[transition-state theory on optB88-vdW//r2SCAN+rVV10] dried amorphous SiO2, with strained, exposed Si and 1.4 free OH per nm², reaction Si3H8 → SiH(SiH3)2* + H* (opening one of the surface's Si-O bonds), 1.45 nm² cell, gas at 10 Pa (remark: r2SCAN+rVV10 missed its lab check on sticking probabilities; one patch of a glass that a learned potential made; the product can fall back, so it assumes a further step that takes 1 s; the slab has a lower form): log10 of the site-normalized net reaction rate in s⁻¹ at 150 °C, with competing channels neglected = 0.3, log10 of the site-normalized net reaction rate in s⁻¹ at 250 °C, with competing channels neglected = 0.0, log10 of the site-normalized net reaction rate in s⁻¹ at 350 °C, with competing channels neglected = -0.3, log10 of the site-normalized net reaction rate in s⁻¹ at 450 °C, with competing channels neglected = -1.6
[RPBE] Cu_2 cluster on the clean TiC(100) surface, not reacted with the substrate (remark: the same calculation in r2SCAN+rVV10 missed its lab check): energy of the heaped or upright form less the flat-lying form = 0.57 eV
[scalar-relativistic r2SCAN] Na–Na pair (neutral atoms, isolated), different orbitals for different spins, lowest state found: N↑ − N↓ at 0.9 Å separation = 0.00, N↑ − N↓ at 1 Å separation = 0.00, N↑ − N↓ at 1.1 Å separation = 0.00, N↑ − N↓ at 1.2 Å separation = 0.00, N↑ − N↓ at 1.3 Å separation = 0.00, N↑ − N↓ at 1.4 Å separation = 0.00
[B3LYP-D4/C-PCM] aqueous-phase oxidation of Si(SiH3)2(OH)-SiH3 (a model cluster for silicon) by HO2⁻ at the Si-Si bond, multi-step oxidation in 1 M etchant, no added explicit water molecules (remark: this method missed its lab check; with so few waters the separated reactants lie too high, so the etchant seems too reactive): ΔG at 25 °C from the lower to the upper of the two points defining the ωB97M-V barrier = 46.5 kJ mol⁻¹
[optB88-vdW//r2SCAN+rVV10] bare TiN(100) surface, reaction Mo(PhEt)2 → C16H19Mo* + H* (by C-H scission, on the surface's metal atoms; Mo(PhEt)2 = bis(ethylbenzene)molybdenum) at a full inhibitor layer of butanethiol (bound by BuSH → C4H9S* + ½ H2; 5.6 per nm²), 1.78 nm² of surface per supercell (remark: not checked against measurements; from a constrained structure, not a true saddle; its electronic state is in doubt; the inhibitors move aside, over an unknown barrier; the reference layer relaxed to a lower form): reaction barrier from the adsorbed state = 4.59 eV
[r2SCAN+rVV10//rev-vdW-DF2] reaction Ru(dmpd)2* → Ru(CH3C(CH2)CHC(CH2)CH2)(dmpd)* + H* on Ru(10-15), dmpd: 2,4-dimethylpentadienyl (remark: this method puts whole depositions too far uphill): energy change of the surface reaction, each species adsorbed on its own = -1.71 eV
[r²SCAN] oxygen vacancy with 2 incorporated hydrogen atoms near the interface of amorphous SiO2 on amorphous InGaZnO4, z = 0.3 Å into amorphous SiO2, with z = 0 at interface 1 (remark: one site in one model; a nearby site is lower; a lower state of another sort isn't counted; not checked against measurements): energy of reaction for passivation, atoms referenced to H2 molecules, Fermi energy at midgap of a-InGaZnO4 (negative = exothermic) = -2.07 eV
[ωB97M-V//ωB97X-D3(BJ)] the gas-phase protolysis Ga(C2H5)3 + HCl → Ga(C2H5)2Cl + C2H6: ΔH of reaction at 298 K = -159.5 kJ mol⁻¹, reaction Gibbs free energy (T = 100 °C, p = 1 bar) = -161.7 kJ mol⁻¹, reaction Gibbs free energy (T = 200 °C, p = 1 bar) = -162.6 kJ mol⁻¹, reaction Gibbs free energy (T = 300 °C, p = 1 bar) = -163.3 kJ mol⁻¹, reaction Gibbs free energy (T = 400 °C, p = 1 bar) = -164.0 kJ mol⁻¹
[DLPNO-CCSD(T)/CBS//B3LYP-D4 plus ωB97M-V/SMD solvation] the aqueous cleavage of the Si-N bond of SiH(OH)2-NHSiH3 (a cluster model of silicon nitride) by acid hydrolysis with H3O⁺, 3 further explicit waters, etchant at 1 mol/L, associative path (remark: this method missed its lab check; the vibrations don't confirm a saddle): G(TS1) − G(separated reactants) for Si–O formation at 25 °C = 40.6 kJ mol⁻¹
[r2SCAN+rVV10] surface obtained by adsorbing 7.7 HCl per nm² on bare a-InGaZnO4, periodic surface cell, 1.16 nm² in area (remark: a rebuilt layer, which a real surface needn't reach; one patch of a glass that a learned potential made): ⟨q_Bader⟩ before modification, surface O sites taking up 1 added H = -1.26 e, avg. Bader partial charge, surface O carrying 1 added H, after modification = -1.28 e, mean length of the intact back bonds to Ga, In, Zn before the modification (surface O bonded to 1 H of the added atoms) = 1.865 Å, mean length of the intact back bonds to Ga, In, Zn after the modification (surface O bonded to 1 H of the added atoms) = 1.915 Å
[rev-vdW-DF2] surface reaction CH3CH2CHC(ads) → CH3CHCHC(ads) + H(ads) on ScSi(010) with mixed Sc/Si termination (c < a < b) (remark: this method missed its lab check; the program warned about an electronic state): activation barrier relative to the adsorbed reactant = 0.83 eV
[r2SCAN-D4//ωB97X-D3(BJ)] gas-phase dissociative electron attachment e⁻ + AlCl2(Me-amd) → AlCl2⁻ + Me-amd, Me-amd: N,N'-dimethylacetamidinato (remark: not checked against measurements): thermodynamic threshold (T = 0 K) = 2.96 eV
[LDA] wurtzite Al0.83Sc0.17N containing 16.7 at.% lutetium relative to total cations, fully relaxed, single Al32Sc8Lu8N48 SQS, single domain (remark: not checked against measurements): e33 = 2.52 C m⁻², e31 = -0.77 C m⁻², e15 = -0.30 C m⁻², e31,eff of a substrate-clamped thin film = -2.44 C m⁻²
[binary-encounter-Bethe (BEB) theory on Hartree-Fock orbitals with an ωB97M-V threshold] gaseous WCl5(OEt), name: pentachloro(ethoxo)tungsten (remark: not checked against measurements; Hartree-Fock's electronic state may differ from DFT's): total electron impact ionisation cross-section at 12 eV = 0.169 Å², total electron impact ionisation cross-section at 15 eV = 2.20 Å², total electron impact ionisation cross-section at 20 eV = 7.84 Å², total electron impact ionisation cross-section at 30 eV = 16.1 Å², total electron impact ionisation cross-section at 50 eV = 23.2 Å², total electron impact ionisation cross-section at 70 eV = 24.8 Å²
[rev-vdW-DF2] Pt_6 cluster adsorbed on a freestanding MoS2 monolayer with a top-side S vacancy concentration of 1/16, lowest-energy structure found, unreacted with the surface (remark: the same calculation in r2SCAN+rVV10 missed its lab check; each separated part has a vacancy of its own): cluster binding energy per atom vs. separated adatoms on the surface (positive = bound) = -1.12 eV, E_(N−1) + E1 − EN (adsorbed clusters and isolated adatom) = -1.04 eV, splitting energy into 4-atom + 2-atom adsorbed clusters = 0.09 eV, splitting energy into 3-atom + 3-atom adsorbed clusters = 0.36 eV
[r2SCAN-D4//ωB97X-D3(BJ)] gas-phase dissociative ionization e⁻ + BaMe → Ba + CH3⁺ + 2 e⁻ (remark: not checked against measurements): thermodynamic threshold (T = 0 K) = 12.19 eV